Computed values

* PPt3Y (Pm): r2SCAN density of states within about 0.4 eV of the Fermi level 0.458 states/eV per atom
* GeNiSiY6 (P-6): OFR2 volume 24 Å³ per atom
* AgAs2CuIn4Te4 (C222): PET-OMat-S+D3(BJ) (machine-learned potential) formation energy -0.2 eV per atom
* GaHKP (P3m1): PBEsol formation energy -0.4 eV per atom
* ScNbGe (I4/mmm), neutral Ge-on-Sc antisite, 30-atom cell: HISS density of states within about 0.4 eV of the Fermi level 0.500 states/eV per atom
* CmPd3 (Pm-3m): AM05 (remark: doubtful) density of states within about 0.4 eV of the Fermi level 0.732 states/eV per atom
* MgY2Au, (110) film, about 8 Å thick: HSE06 density of states within about 0.2 eV of the Fermi level 0.720 states/eV per atom
* fergusonite YNbO4 (C2/c), Bi substituting for Nb, 1 in 4: r2SCAN lattice constant a 7.170 Å, lattice constant b 11.02 Å, lattice constant c 5.145 Å, mean distance from the doped site to its 4 nearest neighbours 2.024 Å, change in volume per atom 1.922 %
* Fe2IrTi (F-43m), substitutional Ag impurity at the Ir site, 1 of 8 replaced: r2SCAN (remark: doubtful) lattice constant a 5.998 Å, mean distance from the doped site to its 8 nearest neighbours 2.636 Å, change in volume per atom 0.630 %
* B2GaP2Sb (P3m1): HSE06 (remark: doubtful: it includes the strain energy of another functional's geometry) formation energy 0.0 eV per atom
* MoTi4 (P21/m), (010) face, film thickness 4.4 Å: HSE06 density of states within about 0.2 eV of the Fermi level 0.654 states/eV per atom
* Nb3Zn (Pm-3n), substitutional Ga impurity at the Zn site, 1 of 8 replaced: r2SCAN density of states within about 0.4 eV of the Fermi level 1.189 states/eV per atom
* Co2CuTi3 (P4/mmm), (110) face, film thickness 6.3 Å: EAM (force field) surface energy 1.7 J/m²
* CSi5 (P-4m2), neutral Si vacancy (site 2 of 6), C-rich case, periodic cell with 48 atoms: TM (remark: doubtful: it includes the strain energy of another functional's geometry) formation energy 2.4 eV
* AlGa4In (C2/m), (110) face, film thickness 11.8 Å: r2SCAN (remark: doubtful) density of states within about 0.2 eV of the Fermi level 0.344 states/eV per atom
* AlCoCuTa (F-43m), (110) face, film thickness 6.3 Å: HISS+SOC work function 4.7 eV